DFT results

DD-RSH-CAM run on BaSi7N10 in Pc, N on the Si site, crystallographic site 2a located at 0.42, 0.03, 0.34 (remark: further charges may be stable) finished: charge-state transition level (+1/0) referenced to the VBM = 1.97 eV, charge-state transition level (+1/0) under the CBM = 4.34 eV, charge-state transition level (0/-1) referenced to the VBM = 2.08 eV, charge-state transition level (0/-1) under the CBM = 4.22 eV, charge-state transition level (-1/-2) referenced to the VBM = 3.86 eV, charge-state transition level (-1/-2) under the CBM = 2.45 eV